First-principles data

monoclinic ZrO2 (P21/c), Os on Zr's site, charge -1, spin 1/2, about C1 symmetry, nucleus: O with 3 Zr at 2.09 to 2.15 Å, 2.74 Å from the atom with the most spin / DFT-HSE06 / principal component of A(¹⁷O) with the smallest absolute value: -23.9 MHz / ¹⁷O HFC principal value Aii (second largest in magnitude): -24.0 MHz / ¹⁷O A-tensor eigenvalue of largest magnitude: -42.0 MHz / core correction A1c to the ¹⁷O Fermi-contact hyperfine coupling: 4.44 MHz
α-Al2O3 (R-3c), substitutional yttrium on the aluminum site adjacent to substitutional yttrium on the aluminum site, charge -1, spin 1/2, about C1 symmetry, nucleus: O with 3 Al at 1.81 to 2.04 Å and 1 Y at 2.26 Å, 3.09 Å from the atom with the most spin / DFT-HSE06 / principal component of A(¹⁷O) with the smallest absolute value: -48.1 MHz / ¹⁷O HFC principal value Aii (second largest in magnitude): -48.5 MHz / ¹⁷O A-tensor eigenvalue of largest magnitude: -58.2 MHz / core correction A1c to the ¹⁷O Fermi-contact hyperfine coupling: 1.46 MHz
monoclinic HfO2 (P21/c), C on O's site next to Ta on Hf's site, charge +2, spin 1/2, on the O site with 3 Hf at a mean 2.08 Å, about C1 symmetry, nucleus: O with 3 Hf at 2.05 to 2.10 Å, 2.8 Å from the atom with the most spin / DFT-HSE06 / principal component of A(¹⁷O) with the smallest absolute value: -5.04 MHz / ¹⁷O HFC principal value Aii (second largest in magnitude): -5.09 MHz / ¹⁷O A-tensor eigenvalue of largest magnitude: -14.7 MHz / core correction A1c to the ¹⁷O Fermi-contact hyperfine coupling: 2.43 MHz